DFT results

porous organosilicate glass (SiCOH) with two methyl groups to three Si (modelled as Si27C18O45H54), one CO molecule, at one cell's lowest site, centred 2.96 Å from the nearest atom of the undisturbed glass, closest contact O to H 2.93 Å by rev-vdW-DF2 on r²SCAN+rVV10 geometries (remark: not checked against measurements; the glass is a bond-switching model) => E_sol (vs. free gas, < 0 if bound) -0.20 eV
Mg_i in amorphous MgSiO3, q = 0, ensemble mean over amorphous models, lowest-energy site in each by HSE06 on r²SCAN geometries (remark: not checked against measurements; a learned potential made the glass) => formation energy with μ_Mg set to the energy of an isolated Mg atom -1.74 eV
HfN in Fm-3m, Au on N's site, rich limits set by the pure elements or spontaneous vacancies, ignoring other compounds by PBEsol on r²SCAN geometries (remark: not checked against measurements) => E_sol(Au), Hf-rich, μ_Au = E_bulk(Au) 4.54 eV, E_sol(Au), N-rich, μ_Au = E_bulk(Au) 6.43 eV
CTa in Fm-3m, Ge dopant on a C site (GeC), element-rich limits at μi = μi(pure element) or where a vacancy formation energy reaches zero, other compounds neglected by RPBE on r²SCAN geometries (remark: not checked against measurements) => E_sol(Ge), Ta-rich, μ_Ge = E_bulk(Ge) 4.05 eV, E_sol(Ge), C-rich, μ_Ge = E_bulk(Ge) 4.47 eV
Cu in Fm-3m, substitutional Na (NaCu) by r²SCAN (remark: not checked against measurements) => E_sol(Na) vs. bulk Na 1.59 eV
a-SiCN:H (39 at.% H, Si36N22C28H54), one NH3 molecule, lowest-energy solute site in one amorphous cell, centred 2.35 Å from the nearest atom of the solute-free host, minimum solute–host separation r(N–H) = 2.24 Å by r²SCAN on r²SCAN+rVV10 geometries (remark: not checked against measurements; the glass is a bond-switching model) => E_sol (vs. free gas, < 0 if bound) -0.26 eV
Ru_i in amorphous Al2SiO5, +2 charge state, Fermi level at the middle of the gap, averaged over supercells using the most stable site in each by r²SCAN+rVV10 on r²SCAN geometries (remark: not checked against measurements; a learned potential made the glass) => insertion energy relative to bulk Ru 4.18 eV, formation energy with μ_Ru set to the energy of an isolated Ru atom -2.49 eV
CTi in Fm-3m, Zn dopant on a C site (ZnC), element-rich limits at μi = μi(pure element) or where a vacancy formation energy reaches zero, other compounds neglected by RPBE on r²SCAN geometries (remark: not checked against measurements) => E_sol(Zn), Ti-rich, μ_Zn = E_bulk(Zn) 2.80 eV, E_sol(Zn), C-rich, μ_Zn = E_bulk(Zn) 3.30 eV
Al3Ti in I4/mmm, In dopant on a Ti site (InTi), element-rich limits at μi = μi(pure element) or where a vacancy formation energy reaches zero, other compounds neglected by optB86b-vdW on r²SCAN geometries (remark: not checked against measurements) => E_sol(In), Ti-rich, μ_In = E_bulk(In) 3.00 eV, E_sol(In), Al-rich, μ_In = E_bulk(In) 1.39 eV
CW in P-6m2, Ru in an interstitial position (Ru_i) by RPBE on r²SCAN geometries (remark: not checked against measurements) => E_sol(Ru) vs. bulk Ru 10.53 eV
NTi in Fm-3m, Si in an interstitial position (Si_i) by PBEsol on r²SCAN geometries (remark: not checked against measurements) => E_sol(Si) vs. bulk Si 7.98 eV
RhSi in Pnma, H trapped at a vacancy of Rh, H next to 1 Rh and 1 Si, including the vacancy's formation, H taken from H2 gas, removed Rh referred to the pure element by RPBE on rescaled r²SCAN geometries (remark: not checked against measurements) => E_sol (no ZPE) 3.04 eV, energy of solution corrected for zero-point vibrations using r2SCAN frequencies 3.10 eV
an extra Ni atom in amorphous SiO2, charge 0, mean over cells' lowest sites by r²SCAN (remark: not checked against measurements; a learned potential made the glass) => insertion energy relative to bulk Ni 3.14 eV, formation energy with μ_Ni set to the energy of an isolated Ni atom -1.45 eV
Ru_i in amorphous HfO2, -1 charge state, Fermi level at the middle of the gap, averaged over supercells using the most stable site in each by r²SCAN (remark: not checked against measurements; a learned potential made the glass; the glass settled further in some cells) => insertion energy relative to bulk Ru 4.46 eV, formation energy with μ_Ru set to the energy of an isolated Ru atom -1.81 eV
fluorosilicate glass (SiOF) with 7% F (modelled as Si36F8O68), one HF molecule, at one cell's lowest site, centred 2.76 Å from the nearest atom of the undisturbed glass, closest contact H to O 1.72 Å by PBE0-D3(BJ) on r²SCAN+rVV10 geometries (remark: not checked against measurements; the glass is a bond-switching model) => E_sol (vs. free gas, < 0 if bound) -0.40 eV
ZrN in Fm-3m, Pt on Zr's site by PBEsol on r²SCAN geometries (remark: not checked against measurements) => E_sol(Pt), μ_Pt = E_bulk(Pt), μ_Zr = E_bulk(Zr) 5.76 eV
an extra Mo atom in amorphous silicon oxycarbide with 9% C and no H, charge +2, Fermi level at mid-gap, mean over cells' lowest sites by PBEsol on r²SCAN geometries (remark: not checked against measurements; the glass is a bond-switching model) => insertion energy relative to bulk Mo 5.90 eV, formation energy with μ_Mo set to the energy of an isolated Mo atom -1.21 eV
interstitial Ni atom in amorphous hydrogenated silicon nitride, a-SiN:H, containing 20 at.% H, q = 0, ensemble mean over amorphous models, lowest-energy site in each by HSE06 on r²SCAN geometries (remark: not checked against measurements; the glass is a bond-switching model; the glass settled further in some cells) => formation energy with μ_Ni set to the energy of an isolated Ni atom -2.28 eV
bond-switching model of amorphous SiO2 at normal density, one Ar atom, lowest-energy solute site in one amorphous cell, centred 3.25 Å from the nearest atom of the solute-free host, minimum solute–host separation r(Ar–O) = 3.27 Å by r²SCAN on r²SCAN+rVV10 geometries (remark: not checked against measurements; the glass is a bond-switching model) => E_sol (vs. free gas, < 0 if bound) -0.08 eV
interstitial Sb atom in amorphous hydrogenated silicon carbonitride, a-SiCN:H, containing 39 at.% H, -1 charge state, Fermi level at the middle of the gap, averaged over supercells using the most stable site in each by DD-PBE0 on r²SCAN geometries (remark: not checked against measurements; the glass is a bond-switching model) => formation energy with μ_Sb set to the energy of an isolated Sb atom -0.62 eV
an extra Cu atom in amorphous Na2Si2O5, charge +1, Fermi level at mid-gap, mean over cells' lowest sites by HSE06 on r²SCAN geometries (remark: not checked against measurements; a learned potential made the glass) => formation energy with μ_Cu set to the energy of an isolated Cu atom -2.58 eV
Na_i in amorphous ZnSnO3, +1 charge state, Fermi level at the middle of the gap, averaged over supercells using the most stable site in each by r²SCAN+rVV10 on r²SCAN geometries (remark: not checked against measurements; a learned potential made the glass) => insertion energy relative to bulk Na -2.99 eV, formation energy with μ_Na set to the energy of an isolated Na atom -4.12 eV
Ta in Im-3m, C–vacancy complex, carbon uptake from CH4 with H2 evolution, at a site bordered by 6 Ta, counting the cost of creating the vacancy by RPBE on rescaled r²SCAN geometries (remark: not checked against measurements) => E_sol (no ZPE) 2.83 eV, energy of solution corrected for zero-point vibrations using r2SCAN frequencies 2.30 eV
AlOs in Pm-3m, Cl in an interstitial position (Cl_i), ground-state configuration, Cl adjacent to 2 Al and 4 Os, for HCl reacting to give dissolved Cl and free H2 by r²SCAN+rVV10 on rescaled r²SCAN geometries (remark: not checked against measurements) => E_sol (no ZPE) 6.78 eV, energy of solution corrected for zero-point vibrations using r2SCAN frequencies 6.80 eV